Simulation summary

Crystal  Space group  System  Method  Remark  Result
gaseous Ru(allyl)I  -  name: (allyl)iodoruthenium  ωB97M-V//ωB97X-D3(BJ)  a ground state's spin is unsure  positive-ion energy change on relaxing from the neutral's geometry -0.27 eV
gas-phase reaction SbH2(SiH3) → SbH2 + SiH3  -  -  a collision-limit estimate on ωB97M(2)//PBE0-D3(BJ)  not checked against measurements  log10 of the upper-bound first-order rate constant (s⁻¹) in the high-pressure limit at 200 °C -9.7; log10 of the upper-bound first-order rate constant (s⁻¹) in the high-pressure limit at 300 °C -5.0; log10 of the upper-bound first-order rate constant (s⁻¹) in the high-pressure limit at 400 °C -1.8
single Hf_Si defect 4.5 Å beneath the Si-terminated IrSi(011) surface  -  b < a < c setting  r2SCAN+rVV10 on rescaled rev-vdW-DF2 geometries  the same calculation in rev-vdW-DF2 missed its lab check on pure metals; a whole plane shifted sideways, so it may depend on the slab's size  E_f(Hf_Si) with respect to solid Hf and Si 0.33 eV
amorphous 3:1:2 indium-gallium-zinc oxide  -  O atom (neighbours In at 2.12 Å (which has 5 O), Zn at 2.15 Å (4 O), In at 2.17 Å (6 O), In at 2.29 Å (6 O)), sample 6, generated by quenching, no defect introduced  LAK ΔSCF on r2SCAN geometries  not checked against measurements; a learned potential made the glass  core-electron binding energy shift ΔCEBE of O 1s from the O mean in the defect-free film -0.08 eV
otherwise bare In2O3(111) slab in the bixbyite structure carrying 0.6 adsorbed HBr per nm²  -  surface area of 1.78 nm² per cell  r2SCAN+rVV10  -  Q_Bader (mean) of added Br bound to 2 In -0.63 e; mean Br-In bond distance for added Br coordinated to 2 In 2.882 Å
gaseous CoH  -  name: cobalt monohydride  B2GP-PLYP-D3(BJ)//ωB97X-D3(BJ)  not checked against measurements; spin-contaminated; an electronic state is unsure  vertical ionization potential 7.49 eV; adiabatic ionization energy (AIE) 7.50 eV; VEA 0.67 eV
aminated monoclinic HfO2(001), with 3.8 bridging NH2 and 3.8 bridging OH per nm²  -  etch step *Hf + *NH2 + HF(g) + H2O(g) → *Hf-F + H2O(g) + NH3(g) (HF turning NH2 into NH3, with H2O as the proton's relay), 1.06 nm² cell  transition-state theory on HSE06-D3(BJ)//r2SCAN+rVV10  not checked against measurements; the products lie above the transition state; the surface is metastable, as it has a lower form  common logarithm of the elementary-step rate constant in s⁻¹ at 25 °C, referenced to the adsorbed state 11.8
beta-silicon nitride  -  Ge-for-N substitution (GeN), defect charge -2, S = 1/2, N position (3 × Si, d_avg = 1.74 Å), ~Cs point symmetry  PBEsol on HSE06 geometries  this charge is never the stable one  N↑ − N↓ summed over all Ge atoms 0.01 electrons; N↑ − N↓ summed over all N atoms 0.38 electrons; N↑ − N↓ summed over all Si atoms 0.62 electrons
Ga2O3 in the amorphous state  -  O atom (bonded to 3 Ga; 3.08 Å from the defect) at an O vacancy holding one H (charge -1; as H on metal; the missing O was bonded to 3 Ga; nearest metals Ga at 1.6 Å, Ga at 1.6 Å, Ga at 2.1 Å, Ga at 3.3 Å and Ga at 3.4 Å)  LAK on r2SCAN geometries  such values missed their lab check; a learned potential made the glass; metals trap two of the electrons, and in HSE06 such forms are almost never as stable as charge +1; the sign means little, as η is near 1  nuclear quadrupole coupling constant C_Q of ¹⁷O -3.22 MHz
the reaction PO* → O* + P* on Mo(110)  -  -  r2SCAN+rVV10//rev-vdW-DF2  the same calculation in rev-vdW-DF2 missed its lab check  barrier height from the adsorbed reactant to the transition state 0.17 eV
Cl-passivated Si(001)-(2×1)  -  reaction PH3(g) + Cl* → PH2* + HCl(g) (exchange with a surface group; the two bonds swap partners) at a surface Si atom, A = 2.36 nm² per surface cell  RPBE//r2SCAN+rVV10  not checked against measurements  activation energy from the adsorbed state 1.65 eV; ΔE‡ measured from the infinitely separated reactants 1.72 eV; ΔE‡_rev (referenced to an intermediate) 0.08 eV
adsorbed CO on Rh(111)  -  -  rev-vdW-DF2  this method missed its lab check on binding energies  Gibbs free energy change on adsorption (harmonic) at 200 °C and 10 Pa -0.92 eV; Gibbs free energy change on adsorption (harmonic) at 300 °C and 10 Pa -0.69 eV; Gibbs free energy change on adsorption (harmonic) at 400 °C and 10 Pa -0.45 eV
gaseous V(OMe)2⁻  -  triplet, anion of: dimethoxovanadium  ωB97M-V//ωB97X-D3(BJ)  the singlet is spin-contaminated, so the true gap is probably about twice this  Eel(S = 0) − Eel(S = 1) 0.46 eV
gaseous ZrCpCl2  -  name: dichloro(cyclopentadienyl)zirconium  ωB97M-V//ωB97X-D3(BJ)  not checked against measurements  vertical ionization potential 6.97 eV; adiabatic ionization energy (AIE) 6.91 eV
nickel replacing one host atom in the outermost plane of the platinum (111) surface  -  -  RPBE on rescaled rev-vdW-DF2 geometries  the same calculation in rev-vdW-DF2 missed its lab check on pure metals  substitution energy relative to bulk Pt and ferromagnetic bulk Ni 0.27 eV
α-quartz silica  P3_221, #154  Zn-for-Si substitution (ZnSi), total magnetic moment 0 μB for q = 0 and 1 μB for q = -1  DD-r2SCAN  -  (0/-) level relative to the valence band maximum 3.68 eV; (0/-) level's depth below the conduction band minimum 6.90 eV
entrance-channel complex of the gas-phase Si(OCH3)4 + AlH3 → SiH(OCH3)3 + AlH2(CH3O) exchange reaction  -  2S+1 = 1  ωB97M-V//ωB97X-D3(BJ)  not checked against measurements  enthalpy minus the summed enthalpies of the isolated reactants, all at 298 K -95.4 kJ mol⁻¹
CuAu-I ordered InGaAs2  P-4m2  interstitial B, an ordered alloy, in the lowest form on its migration path  r2SCAN meta-GGA  not checked against measurements  relaxation volume (charge state +1, electron reservoir at the VBM) 19.6 Å^3; V_rel (q = +1, EF = CBM) 35.0 Å^3
reaction CH3C(C)CH* + O* → CH3C(C)C* + OH* on the Ru(0001) surface  -  -  harmonic transition-state theory on optB88-vdW//rev-vdW-DF2  the same calculation in rev-vdW-DF2 missed its lab check on barriers  log10 of the forward rate coefficient in s⁻¹ per surface site at 200 °C, for unit coverages of the reactants -4.6; log10 of the forward rate coefficient in s⁻¹ per surface site at 300 °C, for unit coverages of the reactants -1.5; log10 of the forward rate coefficient in s⁻¹ per surface site at 400 °C, for unit coverages of the reactants 0.8; common logarithm of the rate constant of the back reaction in s⁻¹ per site, at 300 °C and unit coverages 5.4
clean RuAl(110) surface  -  Cl atom (in ClSi; bonded to Si) of reacted SiCl2 (split into ClSi (on Al and Ru) and Cl (on Al and Ru)), adsorbed at an areal density of 1.00/nm²  r2SCAN+rVV10  other products may be lower  Cl-Si bond distance 2.05 Å; height h above the top non-H atom of the adsorbate-free slab 3.8 Å
molybdenum disilicide  -  [1-11] step on the (110) surface, C11b structure, unreconstructed, one layer high, from the vicinal (4 3 -1) surface with terraces 13.7 Å wide, third lowest-energy edge termination in PBEsol at midway chemical potentials, whose least coordinated atom is Mo with 5 neighbours, with 1 fewer Si atom per period than the crystal and its terraces would have  DFT (PBEsol)  the same calculation in r2SCAN+rVV10 missed its lab check  E_step per period (μ halfway between the pure-element limits) 1648 meV; step line energy at the midpoint of the chemical potential range bounded by the pure elements 365.0 meV/Å; E_step per period (Mo-rich, μ_Mo = μ of pure Mo) 1196 meV; E_step per period (Si-rich, μ_Si = μ of pure Si) 2101 meV
F at the Σ9 (221)[1-10] symmetric tilt boundary in face-centred cubic Cu  -  replacing Cu, 1.3 solute atoms per nm²  LAK + Landauer transport  the same calculation in r2SCAN missed its lab check on pure metals' clean boundaries  segregation-induced change in GB specific resistance 0.138 fΩ m²; resistance-area product 0.391 fΩ m²; ⟨R⟩, average electron reflection probability 30.8 %; conductance per area from the Landauer formula 0.7874 ×10¹⁵ S/m²
a single Ir adatom at a B step (with a triangular microfacet) of Co(0001)  -  -  r2SCAN+rVV10  the adatom is metastable, as it's lower once it enters or rearranges the surface  adsorption energy difference between the foot of the step and the terrace (step minus terrace, negative if the step is favored) -1.022 eV
V_O defect in the interface region of a-Al2O3 on a-In3GaZn2O8  -  3-coordinated site (all Al) in amorphous Al2O3, 3.2 Å away from interface 2  HSE06 hybrid DFT  one site in one model; shallow levels aren't counted; a nearby site is lower; a lower state of another sort isn't counted; a lower structure may be missing  thermodynamically stable charge state for all Fermi levels in the gap of amorphous In3GaZn2O8 2 e
gallium nitride  P6_3mc, #186  Zr_Ga at the (10-10) IDB* inversion domain boundary, q = +1  r2SCAN meta-GGA  -  QTAIM charge of Zr in the site adjacent to the fault plane 2.32 e; dNN(Zr), site closest to fault plane 2.046 Å; net atomic charge of Zr from Bader analysis, far from the fault 2.31 e; shortest interatomic distance to Zr at a site far from the fault 2.051 Å
Ga1 P1 Pd5  P4/mmm, #123  cell and coordinates from the r²SCAN meta-GGA  LAK  the lattice has imaginary phonons at 295 K in one or more functionals  (ρ₀λ)_a, constant mean free path 41.2 ×10⁻¹⁶ Ω m²; (ρ₀λ)_c, constant mean free path 28.4 ×10⁻¹⁶ Ω m²; resistivity-mean free path product ρλ in the constant-λ approximation (from the orientationally averaged conductivity) 35.8 ×10⁻¹⁶ Ω m²
tetragonal (P42/nmc) phase of HfO2 doped with Al on 6.25% of cation sites, with 1.56% of the O sites vacant for charge compensation  -  on a (001) polar-phase template at -3% epitaxial strain, in its own energetically favored orientation, one Hf30Al2O63 quasirandom configuration  r2SCAN+rVV10  not checked against measurements; the tetragonal cell is distorted, and is tetragonal only on average  calculated Eg (counting any defect levels) 4.68 eV
silicon carbide  P6_3mc, #186  lattice Si atom given an initial recoil energy, 4H, [1 -0.01 -0.99 -0.23] PKA from one of the symmetry-inequivalent sites, CN = 4 (C), 192-atom box, 0 K, 4° off a NN direction, impact parameter b = 0.1 Å for C at 1.9 Å downrange  r2SCAN molecular dynamics  not checked against measurements; from the kinematics of one head-on collision with a free atom  kinematic threshold energy Eth of incident H ions for any lasting lattice damage 147 eV; kinematic threshold energy Eth of incident He ions for any lasting lattice damage 45.1 eV; kinematic threshold energy Eth of incident B ions for any lasting lattice damage 24.5 eV; kinematic threshold energy Eth of incident F ions for any lasting lattice damage 20.5 eV; kinematic threshold energy Eth of incident Ar ions for any lasting lattice damage 20.3 eV; kinematic threshold energy Eth of incident As ions for any lasting lattice damage 24.8 eV
amorphous TiO2 with 4.1 OH per nm²  -  MoO2Cl2 adsorbed on a full inhibitor layer of butanethiol (bound by BuSH + OH* → C4H9S* + H2O; 2.7 per nm²), less one molecule per cell,, 1.46 nm² cell  transition-state theory on r2SCAN+rVV10  not checked against measurements; one patch of a glass that a learned potential made; with estimated vibrations  Arrhenius activation energy for molecular desorption (400 °C) 1.51 eV; log10 of the prefactor of molecular desorption in s⁻¹ at 400 °C 17.9; base-10 logarithm of the rate constant for desorption of the intact molecule in s⁻¹ at 250 °C 3.3; base-10 logarithm of the rate constant for desorption of the intact molecule in s⁻¹ at 400 °C 6.6; base-10 logarithm of the rate constant for desorption of the intact molecule in s⁻¹ at 550 °C 8.6
homogeneous gas reaction in which MoOF4 and BH3 swap ligands to yield MoH(O)F3 and BH2F  -  -  PW6B95-D3(BJ) on a saddle from the learned potential OrbMol-v2  not checked against measurements; DFT didn't confirm this saddle  electronic energy of the transition structure in step 2 of the 2-step singlet mechanism referenced to the isolated reactants -58.6 kJ mol⁻¹
the product complex of the gas-phase ligand exchange AlF3 + AlH(CH3)2 → AlHF2 + Al(CH3)2F  -  singlet  ωB97X-D3(BJ)  -  aluminum–fluorine distance for the bond that the reaction forms 1.86 Å; bond order (Mayer) of the Al–F bond formed on going from reactants to products 0.52
amorphous InGaZnO4 (cooled at 3 K/ps)  -  O atom (neighbours Ga at 1.94 Å (which has 5 O), Ga at 1.99 Å (5 O), In at 2.24 Å (5 O), In at 2.30 Å (6 O); 1.74 Å from the defect) at an O vacancy (charge +2; the missing O was bonded to 3 Ga; nearest metals Ga at 1.7 Å, Ga at 2.1 Å, Ga at 2.7 Å, Ga at 2.7 Å and In at 3.3 Å)  r2SCAN with half a core hole  such values missed their lab check; a learned potential made the glass; includes a lasting rearrangement of the glass  O K-edge XAS onset shift vs. the same atom in the defect-free structure 0.34 eV; change in oxygen K-edge X-ray absorption centroid energy from that of the same atom without the defect 0.10 eV